DFT results

- 4H-SiC (space group P6_3mc, hexagonal), niobium on the silicon site, 4H polytype, charge 0, spin 1/2, on the quasi-cubic site of Si, about C1 symmetry, nucleus: Si with 4 C at 1.86 to 1.91 Å, 3.02 Å from the atom with the most spin: r²SCAN on HSE06 geometries (remark: not fully relaxed; the isotropic part lacks core polarization) ²⁹Si isotropic hyperfine coupling constant -44.2 MHz, anisotropic part b of the silicon-29 hyperfine interaction (where A∥ = a + 2b) -1.29 MHz